InP (indium phosphide), pair made of sulfur substituting for phosphorus and a vacant indium site, charge 0, spin 1, about Cs symmetry, nucleus: P with 4 In at 2.56 to 2.57 Å, 4.07 Å from the atom with the most spin, mean of 2 alike
functional: r2SCAN on HSE06 geometries
remark: the ground state is unsure; the isotropic part lacks core polarization
isotropic ³¹P hyperfine coupling a: 20.0 MHz
axial ³¹P hyperfine coupling b (A∥ = a + 2b): 8.34 MHz

zinc-blende GaP (F-43m), N on P's site next to a vacancy of Ga, charge -2, spin 1/2, about C1 symmetry, nucleus: P with 3 Ga at 2.34 to 2.37 Å, with the most spin
functional: PBEsol on HSE06 geometries
remark: the isotropic part lacks core polarization; in a test radical the isotropic part was over 25% off the all-electron value
isotropic ³¹P hyperfine coupling a: 420 MHz
axial ³¹P hyperfine coupling b (A∥ = a + 2b): 103 MHz